1. NaAg3HfS4 [Imm2]: HSE energy relative to the P-43m order 43.31 meV/atom
2. ScB$_{3}$N$_{4}$ [Amm2, #38], Imm2 site ordering: OFR2 (remark: doubtful: a label or description may not fit the structure that was computed) energy relative to the P-43m order -187.5 meV/atom
3. Hg3ZnS4 [Amm2], Ima2 order: HSEsol (remark: doubtful: it includes the strain energy of another functional's geometry) energy relative to the P-43m order 10.87 meV/atom
4. CrAg$_{3}$Te$_{4}$ [Ima2, #46]: mBEEF (remark: doubtful: it includes the strain energy of another functional's geometry) energy relative to the P-43m order 53.40 meV/atom
5. Au$_{3}$TaSe$_{4}$ [Imm2, #44]: CAM-B3LYP (remark: doubtful: it includes the strain energy of another functional's geometry) energy relative to the P-43m order 135.0 meV/atom
6. Cu$_{3}$SbS$_{4}$ [Amm2, #38], Imm2 site ordering: HSE (remark: doubtful: it includes the strain energy of another functional's geometry) energy relative to the P-43m order 106.8 meV/atom
7. Au$_{3}$NbTe$_{4}$ [Imm2, #44]: vdW-DF2 (remark: doubtful: it includes the strain energy of another functional's geometry) energy relative to the P-43m order 91.19 meV/atom